DFT results

According to r²SCAN, the (100) surface of Mg2Au3Ag4 (space group C2/m) (8.7 Å film) has an average nearest-neighbor distance ⟨d_NN⟩ of 2.791 Å, a separation of the film's two opposite outermost atomic planes of 7.227 Å and a minimum atomic pair distance r_min of 2.768 Å.
At the r²SCAN level, the HfZr2CN2 (1 1 0) surface (space group I4/mmm) (9.1 Å film) shows an average nearest-neighbor distance ⟨d_NN⟩ of 2.203 Å, a separation of the film's two opposite outermost atomic planes of 7.005 Å and a minimum atomic pair distance r_min of 2.102 Å.
According to r²SCAN, the (10-10) surface of Ni3Sn (space group P63/mmc) (4.5 Å film) has an average nearest-neighbor distance ⟨d_NN⟩ of 2.386 Å, a separation of the film's two opposite outermost atomic planes of 3.090 Å and a minimum atomic pair distance r_min of 2.323 Å.
At the r²SCAN level, the TiPtAuCu (1 0 0) surface (space group I-4m2) (11.7 Å film) shows an average nearest-neighbor distance ⟨d_NN⟩ of 2.667 Å, a separation of the film's two opposite outermost atomic planes of 10.05 Å and a minimum atomic pair distance r_min of 2.565 Å.
According to r²SCAN, a two-dimensional crystal of W2SnTe2S2Se2 has an average nearest-neighbor distance ⟨d_NN⟩ of 2.532 Å, a z_max − z_min of the atomic positions of 4.007 Å, an a-axis lattice constant of 3.385 Å, a unit-cell edge length b of 19.39 Å, an avg. distance from S to its 3 NNs of 2.478 Å and an avg. distance from Te to its 3 NNs of 2.936 Å.
At the r²SCAN level, the In (0 0 1) surface (space group P4132) (4.0 Å film) shows an average nearest-neighbor distance ⟨d_NN⟩ of 3.035 Å, a separation of the film's two opposite outermost atomic planes of 4.026 Å and a minimum atomic pair distance r_min of 2.986 Å.
At the HSE level, the Cs2MnF2Cl4 (1 0 0) surface (space group I4/mmm) (3.4 Å film) shows an average nearest-neighbor distance ⟨d_NN⟩ of 2.371 Å, a separation of the film's two opposite outermost atomic planes of 3.274 Å and a minimum atomic pair distance r_min of 1.793 Å.
According to r²SCAN, the SnPtO4 (0 1 0) surface (space group Cmmm) (6.6 Å film) has an average nearest-neighbor distance ⟨d_NN⟩ of 1.999 Å, a separation of the film's two opposite outermost atomic planes of 5.972 Å and a minimum atomic pair distance r_min of 1.987 Å.
According to r²SCAN, the RuSn2 (1 0 0) surface (space group I4/mcm) (12.7 Å film) has an average nearest-neighbor distance ⟨d_NN⟩ of 2.691 Å, a separation of the film's two opposite outermost atomic planes of 11.77 Å and a minimum atomic pair distance r_min of 2.622 Å.
At the GGA-PBEsol level, the Bi2SbTe (11-20) surface (space group R-3m) (13.8 Å film) shows an average nearest-neighbor distance ⟨d_NN⟩ of 3.005 Å, a separation of the film's two opposite outermost atomic planes of 11.70 Å and a minimum atomic pair distance r_min of 2.925 Å.
According to r²SCAN, the SrAg2In5 (1 0 0) surface (space group Immm) (11.0 Å film) has an average nearest-neighbor distance ⟨d_NN⟩ of 2.868 Å, a separation of the film's two opposite outermost atomic planes of 9.531 Å and a minimum atomic pair distance r_min of 2.753 Å.
At the r2SCAN+D3(BJ) level, a sheet of gamma′-GaSe (space group R-3m) (1 layer) shows an average nearest-neighbor distance ⟨d_NN⟩ of 2.444 Å, a z_max − z_min of the atomic positions of 4.737 Å and an a-axis lattice constant of 3.763 Å.
At the GGA-PBEsol level, a (100) film of Ag3Sn (about 9 Å thick ({11-20} on the underlying hexagonal axes), with Au for the outermost Ag) shows an average nearest-neighbor distance ⟨d_NN⟩ of 2.766 Å, a z_max − z_min of the atomic positions of 8.030 Å and a substituent–host NN distance in the slab of 2.641 Å.
According to GGA-PBEsol, a (100) film of Ir3Ni (about 8 Å thick, with Be for the outermost Ir) has an average nearest-neighbor distance ⟨d_NN⟩ of 2.241 Å, a z_max − z_min of the atomic positions of 5.064 Å and a substituent–host NN distance in the slab of 2.169 Å.
According to HSE, the CdCN2 (11-20) surface (space group R-3m) (12.3 Å film) has an average nearest-neighbor distance ⟨d_NN⟩ of 1.493 Å, a separation of the film's two opposite outermost atomic planes of 10.68 Å and a minimum atomic pair distance r_min of 1.220 Å.
At the HSE06+D3 level, a two-dimensional crystal of ZrSn2S5Se (space group Cm) (2 layers) shows an average nearest-neighbor distance ⟨d_NN⟩ of 2.557 Å, a z_max − z_min of the atomic positions of 9.306 Å and an average layer-to-layer distance of 6.200 Å.
At the GGA-PBEsol level, the Mn2Ge (10-10) surface (space group P63/mmc) (3.6 Å film) shows an average nearest-neighbor distance ⟨d_NN⟩ of 2.460 Å, a separation of the film's two opposite outermost atomic planes of 2.476 Å and a minimum atomic pair distance r_min of 2.446 Å.
According to r²SCAN, the Ni3Ge2 (0001) surface (space group R-3m) (12.2 Å film) has an average nearest-neighbor distance ⟨d_NN⟩ of 2.380 Å, a separation of the film's two opposite outermost atomic planes of 10.62 Å and a minimum atomic pair distance r_min of 2.331 Å.
At the GGA-PBEsol level, the (110) surface of CrFe2Al (space group P4/mmm) (3.9 Å film) (remark: doubtful) shows an average nearest-neighbor distance ⟨d_NN⟩ of 2.368 Å, a separation of the film's two opposite outermost atomic planes of 2.522 Å and a minimum atomic pair distance r_min of 2.310 Å.
According to GGA-PBEsol, a (110) slab of NbRuRhAl (about 8 Å thick, with Ga for the outermost Al) has an average nearest-neighbor distance ⟨d_NN⟩ of 2.550 Å, a z_max − z_min of the atomic positions of 6.875 Å and a substituent–host NN distance in the slab of 2.583 Å.
According to r²SCAN, the CdTe (1 1 0) surface (space group P42/mnm) (8.4 Å film) has an average nearest-neighbor distance ⟨d_NN⟩ of 2.721 Å, a separation of the film's two opposite outermost atomic planes of 7.418 Å and a minimum atomic pair distance r_min of 2.692 Å.
According to r²SCAN, the Nb5Cr4Fe (1 0 1) surface (space group P4/mmm) (9.0 Å film) has an average nearest-neighbor distance ⟨d_NN⟩ of 2.627 Å, a separation of the film's two opposite outermost atomic planes of 8.602 Å and a minimum atomic pair distance r_min of 2.510 Å.
According to r²SCAN, the Mo2Ru4CuAl (11-20) surface (space group R-3m) (4.3 Å film) has an average nearest-neighbor distance ⟨d_NN⟩ of 2.458 Å, a separation of the film's two opposite outermost atomic planes of 2.532 Å and a minimum atomic pair distance r_min of 2.392 Å.
According to r²SCAN, the (11-20) surface of BaSrZn2SiSn (space group P3m1) (8.9 Å film) has an average nearest-neighbor distance ⟨d_NN⟩ of 2.731 Å, a separation of the film's two opposite outermost atomic planes of 7.382 Å and a minimum atomic pair distance r_min of 2.375 Å.
According to GGA-PBEsol, a (010) slab of ScHf5C6 (about 10 Å thick ({110} on the underlying cubic axes), with Ti for the outermost Hf) has an average nearest-neighbor distance ⟨d_NN⟩ of 2.170 Å, a z_max − z_min of the atomic positions of 7.961 Å and a substituent–host NN distance in the slab of 2.054 Å.
At the HSE level, the CuBiO2 (0 1 0) surface (space group C2/m) (5.4 Å film) shows an average nearest-neighbor distance ⟨d_NN⟩ of 1.869 Å, a separation of the film's two opposite outermost atomic planes of 3.473 Å and a minimum atomic pair distance r_min of 1.794 Å.
At the HSE level, the Pb4CdS5 (1 1 0) surface (space group I4) (12.9 Å film) shows an average nearest-neighbor distance ⟨d_NN⟩ of 2.652 Å, a separation of the film's two opposite outermost atomic planes of 11.34 Å and a minimum atomic pair distance r_min of 2.500 Å.
According to r²SCAN, the W5Ag3 (1 0 0) surface (space group Immm) (6.7 Å film) (remark: doubtful: the cells may differ in a second way, such as a distortion that only some of them made, so their differences needn't come from the stated change) has an average nearest-neighbor distance ⟨d_NN⟩ of 2.615 Å, a separation of the film's two opposite outermost atomic planes of 8.271 Å and a minimum atomic pair distance r_min of 2.507 Å.
At the HSE level, the ordered K0.5Na0.5GeAs (11-20) surface (space group P3m1) (7.6 Å film) shows an average nearest-neighbor distance ⟨d_NN⟩ of 2.634 Å, a separation of the film's two opposite outermost atomic planes of 7.111 Å and a minimum atomic pair distance r_min of 2.372 Å.
At the r²SCAN level, the ordered HfTa0.5Nb0.5Ge (1 0 0) surface (space group Immm) (7.6 Å film) shows an average nearest-neighbor distance ⟨d_NN⟩ of 2.733 Å, a separation of the film's two opposite outermost atomic planes of 6.129 Å and a minimum atomic pair distance r_min of 2.711 Å.
According to r²SCAN, the (010) surface of Fe4Pd3Ni (space group C2/m) (4.1 Å film) has an average nearest-neighbor distance ⟨d_NN⟩ of 2.460 Å, a separation of the film's two opposite outermost atomic planes of 2.883 Å and a minimum atomic pair distance r_min of 2.369 Å.
At the GGA-PBEsol level, a (110) film of Zr3Te (about 10 Å thick, with Se for the outermost Te) shows an average nearest-neighbor distance ⟨d_NN⟩ of 2.954 Å, a z_max − z_min of the atomic positions of 7.824 Å and a substituent–host NN distance in the slab of 2.940 Å.